| compound | space group | system | theory | remark | result |
|---|---|---|---|---|---|
| MoP2 | P-6m2 | - | r²SCAN | - | cell volume per atom 16.4 A^3/atom |
| Zn3Y6Al2In | Immm | - | r²SCAN | - | N(E) within ~0.4 eV of E_F 0.557 states/eV per atom |
| AgZnVS3O | P1 | - | r²SCAN | doubtful | static refractive index n(0) averaged over directions 2.687 |
| LaPtI | P-3m1 | (0001)-plane biaxial strain: +1.5% | HSE06+D3 | - | cell volume per atom 33.1 A^3/atom |